MnFeSi2 in P4/mmm, neutral Fe-on-Mn antisite, 32-atom cell, from the pure elements by DFT-HSE06 (remark: doubtful: it includes the strain energy of another functional's geometry) => energy of formation -1.37 eV
BaAl2S2Se2 in Cccm, P atom occupying a S lattice site, 1 in 8 by mBEEF (remark: doubtful: it includes the strain energy of another functional's geometry) => ΔE_sub 2.98 eV